DFT results

r2SCAN + Boltzmann transport with a constant mean free path predicts that CrB-type strontium monosilicide (structure optimized with r2SCAN, axes chosen so that b > a > c) (remark: not checked against measurements) has a relative resistivity change in a transverse magnetic field (orbital effect, averaged over three axes, B times mean free path of 100 T nm) of 1.1 %, a relative resistivity change in a transverse magnetic field (orbital effect, averaged over three axes, B times mean free path of 1000 T nm) of 57 %, a longitudinal orbital MR (three-axis average, field × mean free path = 100 T nm) of 0.30 % and a longitudinal orbital MR (three-axis average, field × mean free path = 1000 T nm) of 7.8 %. LAK + Boltzmann transport with a constant mean free path predicts that Rb4Au7Sn2 (space group R-3m) (r2SCAN structure) (remark: not checked against measurements) has a relative resistivity change in a transverse magnetic field (orbital effect, averaged over three axes, B times mean free path of 100 T nm) of 2.2 %, a relative resistivity change in a transverse magnetic field (orbital effect, averaged over three axes, B times mean free path of 1000 T nm) of 45 %, a longitudinal orbital MR (three-axis average, field × mean free path = 100 T nm) of 1.3 % and a longitudinal orbital MR (three-axis average, field × mean free path = 1000 T nm) of 31 %. r2SCAN + Boltzmann transport with a constant mean free path predicts that Th3P4-type La3Se4 (cell and coordinates from the r²SCAN meta-GGA) (remark: not checked against measurements; without dispersion, so weakly bound layers or chains may lie too far apart) has a relative resistivity change in a transverse magnetic field (orbital effect, averaged over three axes, B times mean free path of 100 T nm) of 0.71 %, a relative resistivity change in a transverse magnetic field (orbital effect, averaged over three axes, B times mean free path of 1000 T nm) of 21 %, a longitudinal orbital MR (three-axis average, field × mean free path = 100 T nm) of 0.45 % and a longitudinal orbital MR (three-axis average, field × mean free path = 1000 T nm) of 11 %. HSE06 + Boltzmann transport with a constant mean free path gives MgCu2-type Pt2Ba (cell and coordinates from the r²SCAN meta-GGA) (remark: not checked against measurements) a relative resistivity change in a transverse magnetic field (orbital effect, averaged over three axes, B times mean free path of 100 T nm) of 2.6 %, a relative resistivity change in a transverse magnetic field (orbital effect, averaged over three axes, B times mean free path of 1000 T nm) of 130 %, a longitudinal orbital MR (three-axis average, field × mean free path = 100 T nm) of 1.2 % and a longitudinal orbital MR (three-axis average, field × mean free path = 1000 T nm) of 33 %. LAK + Boltzmann transport with a constant mean free path predicts that Mo6SnS8 Chevrel phase (cell and coordinates from the r²SCAN meta-GGA) (remark: not checked against measurements) has a relative resistivity change in a transverse magnetic field (orbital effect, averaged over three axes, B times mean free path of 100 T nm) of 1.9 %, a relative resistivity change in a transverse magnetic field (orbital effect, averaged over three axes, B times mean free path of 1000 T nm) of 53 %, a longitudinal orbital MR (three-axis average, field × mean free path = 100 T nm) of 1.1 % and a longitudinal orbital MR (three-axis average, field × mean free path = 1000 T nm) of 22 %. r2SCAN + SOC + Boltzmann transport with a constant mean free path predicts that RhLuGe (space group Pnma, No. 62) (DFT-r2SCAN optimised structure, b_0 < a_0 < c_0) (remark: not checked against measurements) has a relative resistivity change in a transverse magnetic field (orbital effect, averaged over three axes, B times mean free path of 100 T nm) of 1.0 %, a relative resistivity change in a transverse magnetic field (orbital effect, averaged over three axes, B times mean free path of 1000 T nm) of 28 %, a longitudinal orbital MR (three-axis average, field × mean free path = 100 T nm) of 0.33 % and a longitudinal orbital MR (three-axis average, field × mean free path = 1000 T nm) of 8.9 %. HSE06 + Boltzmann transport with a constant mean free path gives alpha-AlLuB4 (structure optimized with r2SCAN, axes chosen so that b > a > c) (remark: not checked against measurements) a relative resistivity change in a transverse magnetic field (orbital effect, averaged over three axes, B times mean free path of 100 T nm) of 4.4 %, a relative resistivity change in a transverse magnetic field (orbital effect, averaged over three axes, B times mean free path of 1000 T nm) of 71 %, a longitudinal orbital MR (three-axis average, field × mean free path = 100 T nm) of 2.2 % and a longitudinal orbital MR (three-axis average, field × mean free path = 1000 T nm) of 23 %. LAK + Boltzmann transport with a constant mean free path gives delta′-dititanium nitride (space group I4_1/amd, No. 141) (cell and coordinates from the r²SCAN meta-GGA) (remark: not checked against measurements) a relative resistivity change in a transverse magnetic field (orbital effect, averaged over three axes, B times mean free path of 100 T nm) of 1.8 %, a relative resistivity change in a transverse magnetic field (orbital effect, averaged over three axes, B times mean free path of 1000 T nm) of 42 %, a longitudinal orbital MR (three-axis average, field × mean free path = 100 T nm) of 0.72 % and a longitudinal orbital MR (three-axis average, field × mean free path = 1000 T nm) of 14 %. LAK + Boltzmann transport with a constant mean free path gives Ni2CaGe2 (space group I4/mmm, No. 139) (cell and coordinates from the r²SCAN meta-GGA) (remark: not checked against measurements) a relative resistivity change in a transverse magnetic field (orbital effect, averaged over three axes, B times mean free path of 100 T nm) of 1.1 %, a relative resistivity change in a transverse magnetic field (orbital effect, averaged over three axes, B times mean free path of 1000 T nm) of 33 %, a longitudinal orbital MR (three-axis average, field × mean free path = 100 T nm) of 0.64 % and a longitudinal orbital MR (three-axis average, field × mean free path = 1000 T nm) of 16 %. LAK + Boltzmann transport with a constant mean free path gives K2SnBi (space group Pbcm) (r2SCAN structure, axes c < a < b) (remark: not checked against measurements; without dispersion, so weakly bound layers or chains may lie too far apart) a relative resistivity change in a transverse magnetic field (orbital effect, averaged over three axes, B times mean free path of 100 T nm) of 3.3 %, a relative resistivity change in a transverse magnetic field (orbital effect, averaged over three axes, B times mean free path of 1000 T nm) of 80 %, a longitudinal orbital MR (three-axis average, field × mean free path = 100 T nm) of 0.86 % and a longitudinal orbital MR (three-axis average, field × mean free path = 1000 T nm) of 6.1 %. r2SCAN + Boltzmann transport with a constant mean free path predicts that BaMg4Ge3 (space group P4/mmm) (r2SCAN structure) (remark: not checked against measurements; its Fermi surface is small, so slight doping could change this greatly) has a relative resistivity change in a transverse magnetic field (orbital effect, averaged over three axes, B times mean free path of 100 T nm) of 4.0 %, a relative resistivity change in a transverse magnetic field (orbital effect, averaged over three axes, B times mean free path of 1000 T nm) of 150 %, a longitudinal orbital MR (three-axis average, field × mean free path = 100 T nm) of 0.19 % and a longitudinal orbital MR (three-axis average, field × mean free path = 1000 T nm) of 1.4 %. r2SCAN + SOC + Boltzmann transport with a constant mean free path gives TlPd2Li (space group I4/mmm, No. 139) (cell and coordinates from the r²SCAN meta-GGA) (remark: not checked against measurements) a relative resistivity change in a transverse magnetic field (orbital effect, averaged over three axes, B times mean free path of 100 T nm) of 0.53 %, a relative resistivity change in a transverse magnetic field (orbital effect, averaged over three axes, B times mean free path of 1000 T nm) of 20 %, a longitudinal orbital MR (three-axis average, field × mean free path = 100 T nm) of 0.25 % and a longitudinal orbital MR (three-axis average, field × mean free path = 1000 T nm) of 8.5 %. HSE06 + Boltzmann transport with a constant mean free path gives CdCu2Ca5 (space group I4/mcm, No. 140) (cell and coordinates from the r²SCAN meta-GGA) (remark: not checked against measurements) a relative resistivity change in a transverse magnetic field (orbital effect, averaged over three axes, B times mean free path of 100 T nm) of 6.6 %, a relative resistivity change in a transverse magnetic field (orbital effect, averaged over three axes, B times mean free path of 1000 T nm) of 130 %, a longitudinal orbital MR (three-axis average, field × mean free path = 100 T nm) of 3.7 % and a longitudinal orbital MR (three-axis average, field × mean free path = 1000 T nm) of 54 %. PBEsol + Boltzmann transport with a constant mean free path predicts that Ni2CaAs2 (space group I4/mmm, No. 139) (cell and coordinates from the r²SCAN meta-GGA) (remark: not checked against measurements) has a relative resistivity change in a transverse magnetic field (orbital effect, averaged over three axes, B times mean free path of 100 T nm) of 0.78 %, a relative resistivity change in a transverse magnetic field (orbital effect, averaged over three axes, B times mean free path of 1000 T nm) of 23 %, a longitudinal orbital MR (three-axis average, field × mean free path = 100 T nm) of 0.20 % and a longitudinal orbital MR (three-axis average, field × mean free path = 1000 T nm) of 6.8 %. PBEsol + Boltzmann transport with a constant mean free path gives Bi2Pd2Ba (space group P2_1/m, No. 11) (DFT-r2SCAN optimised structure, b_0 < a_0 < c_0) (remark: not checked against measurements; without dispersion, so weakly bound layers or chains may lie too far apart) a relative resistivity change in a transverse magnetic field (orbital effect, averaged over three axes, B times mean free path of 100 T nm) of 3.2 %, a relative resistivity change in a transverse magnetic field (orbital effect, averaged over three axes, B times mean free path of 1000 T nm) of 61 %, a longitudinal orbital MR (three-axis average, field × mean free path = 100 T nm) of 1.7 % and a longitudinal orbital MR (three-axis average, field × mean free path = 1000 T nm) of 21 %. r2SCAN + Boltzmann transport with a constant mean free path gives La10Si8O3 (space group P6/mmm, No. 191) (cell and coordinates from the r²SCAN meta-GGA) (remark: not checked against measurements) a relative resistivity change in a transverse magnetic field (orbital effect, averaged over three axes, B times mean free path of 100 T nm) of 6.1 %, a relative resistivity change in a transverse magnetic field (orbital effect, averaged over three axes, B times mean free path of 1000 T nm) of 110 %, a longitudinal orbital MR (three-axis average, field × mean free path = 100 T nm) of 3.5 % and a longitudinal orbital MR (three-axis average, field × mean free path = 1000 T nm) of 37 %.